At the r2SCAN+rVV10 level, the (001) surface of ZrP2O7 (Pnnm) (10.9 Å thick) shows a calculated band gap of 3.2 eV. At the r2SCAN meta-GGA level, Mg at the Ti position (3-fold site) in Ti3ZnC2 MAX phase (substitution level 1/24) shows a lattice constant a of 3.067 Å, a lattice constant c of 18.61 Å, a mean distance from the doped site to its 3 nearest neighbours of 2.227 Å and a change in volume per atom of 0.589 %. At the r2SCAN+SOC level, a neutral Au-on-Pd antisite (site 3 of 3) in Pd-Au compound Pd5Au (C2/m) (36-atom host supercell, Au-rich regime) (remark: doubtful: it includes the strain energy of another functional's geometry) shows a formation energy of -0.2 eV. At the r2SCAN+SOC level, the (110) surface of Zr-Pt-Pd-In compound ZrPtPdIn (F-43m) (6.9 Å thick) (remark: doubtful: it includes the strain energy of another functional's geometry) shows a surface energy of 1.4 J/m². At the r2SCAN+D3(BJ)-ATM level, the neutral N vacancy (site 3 of 6) in scandium indium gallium nitride ScIn3Ga2N6 (P3m1) (supercell of 36 atoms) (remark: doubtful: the moment doesn't fit the electron count, so bands are partly filled on this k-mesh) shows a net spin moment of the cell of 0.875 μB and a largest spin moment on one atom of 0.075 μB. According to PET-MAD-S 1.6 (machine-learned potential), Sn at the Ga position in Sr-Zn-Ga compound SrZn3Ga (I4mm) (substitution level 1/5) has a substitution energy of 0.0 eV. At the DFT (PBEsol) level, the calcium vanadium oxide CaV4O8 (P1) (remark: doubtful: it relaxed to a cell whose proportions differ from the given one's by over 8%) shows a density of states within about 0.4 eV of the Fermi level of 0.575 states/eV per atom, a spin polarisation near the Fermi level of 74.92 % and a largest spin moment on one atom of 1.327 μB. At the HSE06 hybrid DFT level, Si substituting for Ga in GaAl3As2Sb2 (P-4m2) (1 in 4) shows a substitution energy of 1.8 eV.